{"compound": "orthorhombic VCrC", "space_group": "P2_12_12", "method": "PBE", "cell volume per atom [Å3/atom]": 10.3}
{"compound": "rhombohedral AgCrSSe", "space_group": "R3m", "method": "PBEsol", "total magnetic moment per atom [μB per atom]": 0.75}
{"compound": "rhombohedral PbSc2TiO6", "space_group": "R32", "method": "r2SCAN", "cell volume per atom [Å3/atom]": 12.8}
{"compound": "trigonal VSnS2Se2", "space_group": "P3m1", "system": "-0.8% biaxial strain parallel to (0001)", "method": "r2SCAN+rVV10", "total magnetic moment per atom [μB per atom]": 0.17}
{"compound": "B2 ZrPd", "space_group": "Pm-3m", "method": "PBEsol", "density ρ [g/cm³]": 9.056, "average nearest-neighbor distance [Å]": 2.866, "lattice parameter along the a axis [Å]": 3.309, "Zr-site bond length averaged over the 8 nearest neighbours [Å]": 2.866}
{"compound": "anatase TiO2", "space_group": "I4_1/amd", "system": "uniaxial strain ε = +1% along [110]", "method": "HSEsol", "computed energy gap [eV]": 3.50, "expt.": "unstrained TiO2 (anatase, I41/amd): band gap = 3.2 eV (bulk)"}
{"compound": "cubic RuO2", "space_group": "Pa-3", "method": "LAK", "remark": "doubtful: it includes the strain energy of another functional's geometry", "E − E_rutile [meV atom⁻¹]": 92.67}
{"compound": "orthorhombic ordered Ba0.5Sr0.5RuO3", "space_group": "Imm2", "method": "AM05", "total magnetic moment per atom [μB per atom]": 0.23}